DFT results

| Compound | System | Method | Remark | C 1s core-level energy below the Si₀.₇₅Ge₀.₂₅ valence band maximum, with one-point calibration to experiment [eV] |
|---|---|---|---|---|
| HfO₂/SiO₂/Si₀.₇₅Ge₀.₂₅(001) (channel strained to Si) | added C atom (bonded to 3 H at 1.09 Å and 1 Si at 1.86 Å; 1.3 Å into the amorphous SiO2 from the Si0.75Ge0.25/SiO2 interface at the channel's lower face) at a Si dangling bond (backed by two Ge and one O) with added CH3 (charge 0; 1.1 Å into the amorphous SiO2 from the Si0.75Ge0.25/SiO2 interface at the channel's lower face) in a stack | HSE06 ΔSCF | atoms' shifts narrowly missed their lab check; one small model of the interface; the alloy is an ordered stand-in | 283.73 |